Within r²SCAN, substitutional Mn on the Rh site at the Σ3 (112)[1-10] symmetric tilt grain boundary of CsCl-type RhAl (X_Rh substitutional at the GB, distance to GB plane 1.4 Å, one X atom per 0.87 nm²) (remark: not checked against measurements) is found to have a segregation energy from a substitutional site in bulk RhAl (negative if bound) of -0.39 eV.